Calculated properties

## Sr₃Ge₂As₄ (No. 14)
r2SCAN+rVV10 and r2SCAN results
strongest infrared line: 253 cm-1
strongest infrared line's intensity: 268 km/mol
total infrared intensity: 2217 km/mol
highest polar longitudinal frequency: 280 cm-1

## ullmannite-type PdSbTe
r2SCAN results
highest mode slope: 4.3 cm-1/GPa
highest mode Gruneisen parameter: 2.13
least Gruneisen parameter of modes from 50 cm-1: 0.0
bulk modulus: 85 GPa

## Al₂SrSb₂ (No. 166)
r2SCAN+rVV10 results
rms displacement at 298 K (Sr, c): 0.117 Å
rms displacement at 298 K (Sr, perpendicular to c): 0.106 Å
rms displacement at 298 K (Al, c): 0.107 Å
rms displacement at 298 K (Al, perpendicular to c): 0.108 Å
rms displacement at 298 K (Sb, c): 0.110 Å
rms displacement at 298 K (Sb, perpendicular to c): 0.096 Å

## ScAgP₂Se₆ (No. 163), positive charge carriers (holes)
HSE06 with spin–orbit coupling results
Seebeck coefficient at 300 K (doping 1e+18 per cm³): 678 μV/K
Seebeck coefficient at 300 K (doping 1e+19 per cm³): 480 μV/K
Seebeck coefficient at 300 K (doping 1e+20 per cm³): 284 μV/K
Seebeck coefficient at 300 K (doping 1e+21 per cm³): 98 μV/K

## ZnIn3AsSe4 (P1)
r2SCAN+rVV10 and r2SCAN results
remark: signs depend on the cell's orientation
piezoelectric stress coefficient (e21): 0.03 C/m²
piezoelectric stress coefficient (e22): 0.04 C/m²
piezoelectric stress coefficient (e23): 0.04 C/m²
piezoelectric stress coefficient (e24): 0.01 C/m²
piezoelectric stress coefficient (e25): 0.10 C/m²
piezoelectric stress coefficient (e26): 0.11 C/m²

## In2O(AsO4) (P-1), electrons
r2SCAN with spin–orbit coupling results
Seebeck coefficient at 600 K (doping 1e+18 per cm³): -577 μV/K
Seebeck coefficient at 600 K (doping 1e+19 per cm³): -379 μV/K
Seebeck coefficient at 600 K (doping 1e+20 per cm³): -190 μV/K
Seebeck coefficient at 600 K (doping 1e+21 per cm³): -52 μV/K

## LaCa₂SbO₆ (No. 7)
r2SCAN results
static permittivity: 18.2

## Er3CrS6 (Pnnm), at 600 K
r2SCAN results
frequency below which heat is carried in 100 nm grains (50%): 63 cm-1
frequency below which heat is carried in 100 nm grains (90%): 163 cm-1

## Tm₂O₃ (thulium oxide) (No. 206)
r2SCAN results
mean phonon frequency (Tm): 149 cm-1
mean phonon frequency (O): 428 cm-1

## CH₃KN₂O (No. 61)
r2SCAN+rVV10 results
isochoric specific heat at 298 K: 0.980 J/(g K)

## GaInZnSeS₃ (No. 1)
r2SCAN results
highest mode slope: 4.8 cm-1/GPa
highest mode Gruneisen parameter: 0.59
least Gruneisen parameter of modes from 50 cm-1: 0.0
bulk modulus: 43 GPa

## NiCaO₃ (No. 186), free carriers (electrons)
r2SCAN+U with spin–orbit coupling results
Seebeck coefficient at 300 K (doping 1e+18 per cm³): -758 μV/K
Seebeck coefficient at 300 K (doping 1e+19 per cm³): -560 μV/K
Seebeck coefficient at 300 K (doping 1e+20 per cm³): -364 μV/K
Seebeck coefficient at 300 K (doping 1e+21 per cm³): -178 μV/K